DFT results

Calculations on BaSr3S4 (#221) with PET-OMAD-S (machine-learned potential) yield a mean atomic volume of 28.1 Å^3/atom.